First-principles data

Within RPBE//r2SCAN+rVV10, an inhibitor layer of butanoic acid (bound by nPrCOOH → C4H7O2* + ½ H2) on bare copper(111) (1.48 nm² cell) (remark: r2SCAN+rVV10 missed its lab check on layers' densities and losses) is found to have a reaction energy per added molecule from 4 to 4.7 per nm² of -0.53 eV, a reaction energy per added molecule from 4.7 to 5.4 per nm² of 1.32 eV, a reaction energy per added molecule from 5.4 to 6.1 per nm² of 2.85 eV and a reaction energy per added molecule from 6.1 to 6.7 per nm² of 3.61 eV.
An inhibitor layer of butanethiol (bound by BuSH + NH2* → C4H9S* + NH3) on amorphous Si2N2O (1.7 NH2/nm², 3.4 OH/nm², 3.4 NH/nm²) (1.18 nm² cell) was studied in r2SCAN+rVV10 (remark: this method missed its lab check on layers' densities and losses; another form might fill its gaps; one patch of a glass that a learned potential made; the slab has a lower form; this layer may not form), where its reaction energy per added molecule from 0.8 to 1.7 per nm² equals -0.15 eV.
An inhibitor layer of dichlorodimethylsilane (bound by SiMe2Cl2 → SiC2H5Cl2* + ½ H2) on bare Ru(0001) (1.57 nm² cell) was studied in r2SCAN+rVV10 (remark: this method missed its lab check on layers' densities and losses; a denser layer of further products may form; a molecule has in effect broken), where its reaction energy per added molecule from 1.9 to 2.5 per nm² equals -0.75 eV.
Within rev-vdW-DF2//r2SCAN+rVV10, an inhibitor layer of methoxytrimethylsilane (bound by SiMe3(OMe) → SiC4H11O* + ½ H2) on bare tungsten(110) (1.48 nm² cell) (remark: r2SCAN+rVV10 missed its lab check on layers' densities and losses) is found to have a reaction energy per added molecule from 0 to 0.7 per nm² of -1.11 eV and a reaction energy per added molecule from 0.7 to 1.3 per nm² of -1.00 eV.
Within rev-vdW-DF2, an ordered monolayer of the sulfonic acid C18H38O3S (R-SO3H → RSO3* + H*, R = octadecyl, H* on a surface anion) on unmodified HfO2(-111) in the monoclinic phase (remark: not checked against measurements; a small difference, which magnifies errors) is found to have an incremental reaction energy per added molecule (2.29 → 4.58 nm⁻², negative if exothermic) of -2.8 eV.
An ordered monolayer of the phosphonic acid C12H11O3P (R-PO(OH)2 → RPO3H* + H*, R = biphenyl-4-yl, H* on a surface anion) on clean TiO2 anatase (101) was studied in r2SCAN+rVV10 on rev-vdW-DF2 geometries (remark: not checked against measurements; a small difference, which magnifies errors), where its incremental reaction energy per added molecule (2.58 → 3.45 nm⁻², negative if exothermic) equals -3.1 eV.
Within optB88-vdW//r2SCAN+rVV10, an inhibitor layer of CF3C2H4SH (bound by CF3C2H4SH → C3H4SF3* + ½ H2) on bare molybdenum(110) (1.54 nm² cell) (remark: r2SCAN+rVV10 missed its lab check on layers' densities and losses; its electronic state is in doubt) is found to have a reaction energy per added molecule from 0 to 0.7 per nm² of -2.61 eV, a reaction energy per added molecule from 0.7 to 1.3 per nm² of -2.71 eV, a reaction energy per added molecule from 1.3 to 2 per nm² of -2.68 eV, a reaction energy per added molecule from 2 to 2.6 per nm² of -2.74 eV, a reaction energy per added molecule from 2.6 to 3.3 per nm² of -2.71 eV and a reaction energy per added molecule from 3.3 to 3.9 per nm² of -2.75 eV.
An inhibitor layer of pyridine (bound by pyridine + H* → C5H6N*) on amorphous WO3 with 4.1 OH per nm² (a model of tungsten's native oxide) (1.46 nm² cell) was studied in r2SCAN+rVV10 (remark: this method missed its lab check on layers' densities and losses; one more molecule would fit; one patch of a glass that a learned potential made; this layer may not form), where its reaction energy per added molecule from 0.7 to 1.4 per nm² equals -1.06 eV and its reaction energy per added molecule from 1.4 to 2 per nm² equals -0.81 eV.
An inhibitor layer of acetic acid (bound by AcOH + OH* → C2H3O2* + H2O) on amorphous Al2O3 with 7.2 OH per 100 Å² of surface (1.11 nm² cell) was studied in ωB97M-V//r2SCAN+rVV10 (remark: r2SCAN+rVV10 missed its lab check on layers' densities and losses; one patch of a glass that a learned potential made; the full layer is unfavourable at 200 °C and 100 Pa; the slab has a lower form), where its reaction energy per added molecule from 4.5 to 5.4 per nm² equals 0.06 eV and its reaction energy per added molecule from 5.4 to 6.3 per nm² equals 0.17 eV.
Within optB88-vdW//r2SCAN+rVV10, an inhibitor layer of butanal (bound by butanal → C4H7O* + H*) on bare C54 TiSi2(001) surface (1.57 nm² cell) (remark: r2SCAN+rVV10 missed its lab check on layers' densities and losses; its electronic state is in doubt; the slab has a lower form) is found to have a reaction energy per added molecule from 0 to 0.6 per nm² of -1.85 eV and a reaction energy per added molecule from 0.6 to 1.3 per nm² of -2.15 eV.
Within ωB97M-V//r2SCAN+rVV10, an inhibitor layer of 1-hexyne (bound by BuCCH + H* → C6H11*) on amorphous SiO2 with 4.1 OH per nm² (1.45 nm² cell) (remark: r2SCAN+rVV10 missed its lab check on layers' densities and losses; one patch of a glass that a learned potential made; the slab has a lower form; this layer may not form) is found to have a reaction energy per added molecule from 0 to 0.7 per nm² of -1.85 eV, a reaction energy per added molecule from 0.7 to 1.4 per nm² of -1.54 eV, a reaction energy per added molecule from 1.4 to 2.1 per nm² of -1.76 eV, a reaction energy per added molecule from 2.1 to 2.8 per nm² of -1.60 eV, a reaction energy per added molecule from 2.8 to 3.4 per nm² of -1.55 eV and a reaction energy per added molecule from 3.4 to 4.1 per nm² of -1.08 eV.
Within rev-vdW-DF2, an ordered monolayer of the phosphonic acid C6H7O3P (R-PO(OH)2 → RPO3H* + ½ H2, R = phenyl) on clean (100) facet of TiN (remark: not checked against measurements; a small difference, which magnifies errors) is found to have an incremental reaction energy per added molecule (3.20 → 3.74 nm⁻², negative if exothermic) of -4.1 eV and an incremental reaction energy per added molecule (3.74 → 4.48 nm⁻², negative if exothermic) of -2.7 eV.
Within optB88-vdW on rev-vdW-DF2 geometries, an ordered monolayer of the amine C4H11N (R-NH2 → RNH2*, R = butyl) on clean (111) facet of Cu2O (remark: not checked against measurements; a non-stoichiometric surface may be more stable; a small difference, which magnifies errors; at one density or more, not every molecule is bonded to the surface; at one density or more, includes a rearrangement of the surface) is found to have an incremental reaction energy per added molecule (3.23 → 4.84 nm⁻², negative if exothermic) of -1.0 eV.